Calculated properties

1. PdTe2O5 (space group C2/c): HSE06+D3 calculated E_g^dir 2.66 eV, ρ 6.43 g cm⁻³, E_compound − E_competing phases 60 meV atom⁻¹
2. BeAlAsTe (space group No. 156): HSE06 calculated E_g^dir 2.56 eV
3. AlF₃ (aluminum fluoride) (space group No. 214): HSE06 calculated E_g^dir 10.41 eV; vs experiment: AlF3 (R-3c): band gap 11.0 eV (approximate value)
4. Ba₄CuN₃ (space group No. 14): r2SCAN calculated E_g^dir 0.86 eV
5. CuNi₂O₃ (space group No. 40): HSE06 calculated E_g^dir 3.03 eV, ρ 6.75 g cm⁻³, E_compound − E_competing phases 41 meV atom⁻¹
6. Mg₂HgO₃ (space group No. 2): r²SCAN+rVV10 calculated E_g^dir 1.25 eV
7. BeB9O13(OH)3 (space group P1): HSE06 calculated E_g^dir 9.65 eV
8. ScAlTiO₅ (space group No. 14): r2SCAN calculated E_g^dir 3.21 eV
9. MgCN₂ (magnesium cyanamide) (space group No. 12): HSE06 calculated E_g^dir 4.82 eV
10. Zn2SiO4-III (space group Pnma): HSE06 calculated E_g^dir 4.71 eV; vs experiment: Zn2SiO4 (willemite, R-3): band gap 5.4 eV
11. Ca₂SnS₄ (space group No. 12): r²SCAN+rVV10 calculated E_g^dir 1.72 eV
12. PdSiS3 (space group C2/m): HSE06 calculated E_g^dir 2.61 eV
13. Ag₄ZnS₃ (space group No. 2): r²SCAN+rVV10 calculated E_g^dir 0.95 eV
14. Ca₂SbN₃ (space group No. 12): HSE06 calculated E_g^dir 2.32 eV
15. Bi₂Mn₂O₃Se₂ (space group No. 139): HSE06 calculated E_g^dir 1.78 eV
16. Si₂B₁₁P (space group No. 8): HSE06 calculated E_g^dir 3.23 eV